Simulation summary

We ran LAK on r2SCAN geometries on an H atom (of a hydroxyl; nearest O at 1.014 and 1.55 Å; its O has Ga at 1.85 Å (which has 4 O), Zn at 1.93 Å (4 O)) at interstitial H (charge -1; as a hydroxyl; nearest metals Ga at 2.3 Å, Zn at 2.5 Å, Ga at 2.7 Å, Ga at 2.8 Å and Zn at 3.0 Å) in InGaZnO4 (amorphous, low density, 4.75 g/cm³) (remark: such values missed their lab check, which had only other elements; a learned potential made the glass; it may ionize in a larger cell; metals trap two of the electrons, and in HSE06 such forms are almost never as stable as charge +1; includes a lasting rearrangement of the glass) and found that its ²H quadrupole coupling constant C_Q is 0.158 MHz and its electric field gradient asymmetry parameter is 0.20.